Calculated properties

formula & space group & case & method & remark & ΔH_f [eV/atom] & experiment \\
\hline
CSe2 & P-3m1, no. 164 & - & PET-OMat-S (machine-learned potential) & doubtful: it includes the strain energy of another functional's geometry & 1.3 & - \\
VRu & Imma & - & DFT-PBEsol & - & -0.2 & - \\
ReTiSe4 & Cmmm, no. 65 & - & RPA@r2SCAN & - & -0.5 & - \\
BaSr2RhO5 & Immm, no. 71 & - & DFT-HSE06 & doubtful: it includes the strain energy of another functional's geometry & -2.2 & - \\
NaAg3HfTe4 & P-43m, no. 215 & - & SevenNet-l3i5 (machine-learned potential) & - & -0.5 & - \\
KReF6 & Fm-3m, no. 225 & - & DFT-PBEsol & - & -2.4 & - \\
HfW3N2 & P4mm, no. 99 & - & DFT-HSE06 & - & -0.6 & - \\
Ba2Ru3O8 & C2/m & - & MACE-MPA-0 (machine-learned potential) & - & -1.7 & - \\
NiSi2P3 & Cc, no. 9 & - & DFT (LDA) & doubtful: it includes the strain energy of another functional's geometry & -0.3 & - \\
PdPt2Si4 & R-3m, no. 166 & - & MACE-MPA-0 (machine-learned potential) & - & -0.5 & - \\
1T-SnSe2 & - & - & SG4 & doubtful: it includes the strain energy of another functional's geometry & -0.4 & formation enthalpy -124.7 kJ/mol, or -0.4308 eV/atom (298 K) \\
Pb7Se6Te & C2/m, no. 12 & - & LAK & doubtful: it includes the strain energy of another functional's geometry & -0.6 & - \\
VCo4Ga3 & P4/mmm & - & DFT-PBEsol & - & -0.3 & - \\
In3Sb2As & I-4m2, no. 119 & - & DFT-r2SCAN & - & -0.3 & - \\
La4Ag2MgGa & R-3m, no. 166 & - & PET-OMat-S (machine-learned potential) & - & -0.3 & - \\
CoGe & P63/mmc & started as wurtzite & PET-OMat-S (machine-learned potential) & - & 0.2 & - \\
Nb2Ir5Al & Pmmm, no. 47 & - & DFT-r2SCAN & - & -0.7 & - \\
Zr3NbTa6Si8 & P1 & - & DFT-HSE06 & doubtful: it includes the strain energy of another functional's geometry & -0.9 & - \\
NiCu2Mn2O6 & R3, no. 146 & - & DFT-PBEsol & - & -1.1 & - \\
NiVSb2 & P63/mmc, no. 194 & - & MACE-MPA-0 (machine-learned potential) & - & 0.0 & - \\
HfFeAuSi2 & I-4m2, no. 119 & - & RPA@r2SCAN & doubtful: it includes the strain energy of another functional's geometry & -0.2 & - \\
HfAuB4 & P6/mmm, no. 191 & - & MS2 & - & -0.1 & - \\
Pt5AgP & P4/mmm & - & PET-OMat-S (machine-learned potential) & - & -0.2 & - \\
Sc4Fe3Pd & Cmmm, no. 65 & - & PET-OMat-S (machine-learned potential) & doubtful: it relaxed to a cell whose proportions differ from the given one's by over 8% & -0.3 & - \\